Simulation summary

When GaCdAgTe3 [Cc] (temperature: 300) is calculated with HSE06, the largest principal value of the lattice thermal conductivity tensor at 300 K (HSE06, phonon BTE) is 2.08 W/m-K, the HSE06-BTE average κ_lat at 300 K with no isotope scattering is 2.00 W/m-K, the HSE06-BTE ratio of four-phonon to total scattering for heat-conducting modes at T = 300 K is 18.0 %, the phonon mean free path at 50% cumulative lattice thermal conductivity at 300 K (BTE, HSE06) is 137.6 nm, the κ_L along a at 300 K (HSE06, BTE) is 2.02 W/m-K and the BTE-calculated LTC along the b axis at 300 K using HSE06 is 1.89 W/m-K.
When CuBSeS [Cc] is calculated with HSE06, the largest principal value of the lattice thermal conductivity tensor at 300 K (HSE06, phonon BTE) is 7.97 W/m-K.
When Ag2ZnSnS4 [I-4] is calculated with HSE06, the largest principal value of the lattice thermal conductivity tensor at 300 K (HSE06, phonon BTE) is 1.46 W/m-K and the κ_L enhancement of the isotopically pure crystal over natural abundance at 300 K in HSE06 is 0.47 %.
We ran HSE06 on Cu2GeTe2Se [Cc] (temperature: 300) (remark: k-mesh untested) and found that its largest principal value of the lattice thermal conductivity tensor at 300 K (HSE06, phonon BTE) is 3.50 W/m-K, its HSE06-BTE average κ_lat at 300 K with no isotope scattering is 3.45 W/m-K, its κ_L along a at 300 K (HSE06, BTE) is 3.49 W/m-K, its BTE-calculated LTC along the b axis at 300 K using HSE06 is 3.47 W/m-K and its HSE06 lattice thermal conductivity κ_lat in the c direction at 300 K from the phonon Boltzmann equation is 3.37 W/m-K.